Computed values

TaNiPd2 (space group Pmmn) was studied in r²SCAN, where its product of resistivity and electron mean free path along the least favourable axis equals 23.9 ×10⁻¹⁶ Ω m².

VPd₆Ag intermetallic (space group P4/mmm) was studied in r²SCAN, where its product of resistivity and electron mean free path along the least favourable axis equals 20.8 ×10⁻¹⁶ Ω m².

Ta5GaB2 (space group I4/mcm) was studied in r²SCAN, where its product of resistivity and electron mean free path along the least favourable axis equals 20.4 ×10⁻¹⁶ Ω m².

Within r²SCAN, Sc₂NiPt₂Cu intermetallic (space group Ibam) is found to have a product of resistivity and electron mean free path along the least favourable axis of 22.6 ×10⁻¹⁶ Ω m².